Calculated properties

rev-vdW-DF2 predicts that FeTe$_{2}$ in P$\bar{3}$m1, no. 164 has a largest atomic moment of 1.52 μB, a magnetisation of 0.00 T, a size of the spin polarisation at Fermi level of 0.00 % and a lead of parallel spins over the best other order of -37 meV per magnetic atom.
r²SCAN gives Ta$_{2}$Mn$_{3}$Fe in P6$_{3}$/mmc, no. 194 a largest atomic moment of 2.25 μB, a magnetisation of 0.00 T, a size of the spin polarisation at Fermi level of 0.00 % and a lead of parallel spins over the best other order of -56.4 meV per magnetic atom.
r2SCAN+rVV10 gives Co$_{2}$NiCu$_{3}$As$_{3}$ in P4/nmm, no. 129 (remark: the magnetic order is undecided) a largest atomic moment of 0.19 μB, a magnetisation of 0.02 T, a size of the spin polarisation at Fermi level of 15 % and a lead of parallel spins over the best other order of 0.0 meV per magnetic atom.
r2SCAN+U gives CoMnF$_{6}$ in P$\bar{1}$, no. 2 a largest atomic moment of 3.26 μB, a magnetisation of 0.00 T and a lead of parallel spins over the best other order of -15 meV per magnetic atom.
r2SCAN+U gives KNa$_{2}$Tl$_{5}$Co$_{4}$W$_{4}$O$_{20}$ in P1, no. 1 a largest atomic moment of 2.48 μB, a magnetisation of 0.00 T and a lead of parallel spins over the best other order of -51 meV per magnetic atom.
r2SCAN+rVV10 predicts that PNO5 in P-1 (remark: the magnetic order is undecided) has a largest atomic moment of 0.58 μB, a magnetisation of 0.07 T and a lead of parallel spins over the best other order of 0.0 meV per magnetic atom.
r²SCAN gives CsFe$_{4}$S$_{8}$ in P1, no. 1 a largest atomic moment of 3.14 μB, a magnetisation of 0.01 T, a size of the spin polarisation at Fermi level of 6 % and a lead of parallel spins over the best other order of -268.2 meV per magnetic atom.
r²SCAN predicts that Co3Ni4Pt in Pmmm has a largest atomic moment of 2.09 μB, a magnetisation of 1.20 T, a size of the spin polarisation at Fermi level of 64 % and a lead of parallel spins over the best other order of 97 meV per magnetic atom.
r²SCAN gives Zr$_{2}$VSi in P4$_{2}$/n, no. 86 a largest atomic moment of 2.12 μB, a magnetisation of 0.00 T, a size of the spin polarisation at Fermi level of 0.00 % and a lead of parallel spins over the best other order of -188 meV per magnetic atom.
r2SCAN+U gives Li$_{5}$NiO$_{4}$ in Pmmn, no. 59 a largest atomic moment of 1.88 μB, a magnetisation of 0.00 T and a lead of parallel spins over the best other order of -3 meV per magnetic atom.
r²SCAN gives ScNb$_{2}$O$_{6}$ in P2$_{1}$/c, no. 14 (remark: the magnetic order is undecided) a largest atomic moment of 0.22 μB, a magnetisation of 0.10 T, a size of the spin polarisation at Fermi level of 70 % and a lead of parallel spins over the best other order of 2 meV per magnetic atom.
r²SCAN gives Np$_{2}$Pt$_{2}$Bi in P4/mbm, no. 127 a largest atomic moment of 3.63 μB, a magnetisation of 0.00 T, a size of the spin polarisation at Fermi level of 0.00 % and a lead of parallel spins over the best other order of -19 meV per magnetic atom.
r²SCAN predicts that Ca2Mn2C3 in C2/m has a largest atomic moment of 1.01 μB, a magnetisation of 0.00 T, a size of the spin polarisation at Fermi level of 0.00 % and a lead of parallel spins over the best other order of -12 meV per magnetic atom.
r²SCAN gives Fe$_{4}$CoRh$_{3}$ in Im$\bar{3}$m, no. 229 a largest atomic moment of 3.36 μB, a magnetisation of 2.01 T, a size of the spin polarisation at Fermi level of 71 % and a lead of parallel spins over the best other order of 153 meV per magnetic atom.
r2SCAN+U gives SrMnWO$_{6}$ in P$\bar{1}$, no. 2 (remark: the magnetic order is undecided) a largest atomic moment of 2.72 μB, a magnetisation of 0.28 T and a lead of parallel spins over the best other order of 0.0 meV per magnetic atom.
In experiments on FeF3 (P6/mmm), the ordered moment is 4.07 μB (hexagonal tungsten bronze, for Fe, neutron diffraction). In experiments on FeF3 (R-3c), the saturation magnetisation is 0.00402 T (300 K, weak ferromagnetic moment). r²SCAN predicts that FeF$_{3}$ in P6/mmm, no. 191 has a largest atomic moment of 4.01 μB, a magnetisation of 0.00 T and a lead of parallel spins over the best other order of -168 meV per magnetic atom.